Computed values

Crystal  Space group  Functional  Remark  Result  observed
lonsdaleite (C)  P63/mmc  WC  -  elastic constant C44 442.2 GPa; Poisson's ratio (Hill average) 0.073; longitudinal speed of sound in a polycrystal 17.94 km/s; transverse speed of sound in a polycrystal 12.18 km/s; elastic Debye temperature 2204 K  C (cubic, Fd-3m): Poisson's ratio = 0.0704 (298 K); C (diamond, Fd-3m): longitudinal speed of sound = 18200 m/s (natural diamond), transverse speed of sound = 12.3 km/s (derived from measured elastic constants), Debye temperature = 2230 K (low-temperature value)
Cd5S3SeTe  R3m  Stillinger-Weber (force field)  -  elastic constant C44 30.37 GPa  -
Ga2AlP2As  P3m1  PET-OMat-S (machine-learned potential)  -  elastic constant C44 40.23 GPa; Poisson's ratio (Hill average) 0.239; Vickers hardness (empirical estimate) 6.836 GPa  -
InGaSb2  P3m1  MACE-MPA-0 (machine-learned potential)  -  elastic constant C44 19.80 GPa; Poisson's ratio (Hill average) 0.289; Vickers hardness (empirical estimate) 3.292 GPa; longitudinal speed of sound in a polycrystal 3.689 km/s; transverse speed of sound in a polycrystal 2.009 km/s; elastic Debye temperature 208.2 K  -
TiCoNi2Al2  P3m1  SevenNet-0 (machine-learned potential)  -  elastic constant C44 34.93 GPa  -
Mg2SnSiN4  I-4  PET-OMat-S+D3(BJ) (machine-learned potential)  -  elastic constant C44 120.8 GPa  -
Sc4InN5 (scandium indium nitride)  I4/m  PET-OMAD-S (machine-learned potential)  -  elastic constant C44 143.0 GPa; Poisson's ratio (Hill average) 0.222; longitudinal speed of sound in a polycrystal 8.419 km/s; transverse speed of sound in a polycrystal 5.034 km/s; elastic Debye temperature 736.5 K  -
HfTiC (hafnium titanium carbide)  R3m  SevenNet-0 (machine-learned potential)  -  elastic constant C44 21.30 GPa; Poisson's ratio (Hill average) 0.346; longitudinal speed of sound in a polycrystal 4.606 km/s; transverse speed of sound in a polycrystal 2.236 km/s; elastic Debye temperature 301.9 K  -
Fe2Co3Ni3  P-4m2  PET-OMat-S (machine-learned potential)  -  elastic constant C44 138.0 GPa; Poisson's ratio (Hill average) 0.287  -
ZrFe6Si6  P6/mmm  MACE-MPA-0 (machine-learned potential)  not the ground state  elastic constant C44 86.87 GPa; highest zone-centre vibration of the computed cell 411.8 cm⁻¹; Poisson's ratio (Hill average) 0.247; longitudinal speed of sound in a polycrystal 6.933 km/s; transverse speed of sound in a polycrystal 4.020 km/s; elastic Debye temperature 576.4 K  -
ScInAlN3 (scandium indium aluminum nitride)  P3m1  PET-OMAD-S (machine-learned potential)  -  elastic constant C44 103.7 GPa; Poisson's ratio (Hill average) 0.260; longitudinal speed of sound in a polycrystal 7.899 km/s; transverse speed of sound in a polycrystal 4.502 km/s; elastic Debye temperature 676.9 K  -
MoCrB2 (molybdenum chromium boride)  I4_1md  SevenNet-0 (machine-learned potential)  -  elastic constant C44 89.63 GPa; Poisson's ratio (Hill average) 0.367; longitudinal speed of sound in a polycrystal 7.437 km/s; transverse speed of sound in a polycrystal 3.406 km/s; elastic Debye temperature 540.9 K  -
intermetallic PtCu4  R-3m  PET-OMat-S (machine-learned potential)  -  elastic constant C44 49.78 GPa  -
InGaSSe  R3m  PET-OMat-S+D3(BJ) (machine-learned potential)  -  elastic constant C44 5.18 GPa; Poisson's ratio (Hill average) 0.305  -
Y6GaC2Pb  P4/mmm  PET-OMAD-S (machine-learned potential)  -  elastic constant C44 59.73 GPa; highest zone-centre vibration of the computed cell 503.8 cm⁻¹  -
Bi4Te2Se  R-3m  GGA-PBEsol  -  elastic constant C44 32.12 GPa; Poisson's ratio (Hill average) 0.267; longitudinal speed of sound in a polycrystal 2.891 km/s; transverse speed of sound in a polycrystal 1.630 km/s; elastic Debye temperature 169.6 K  -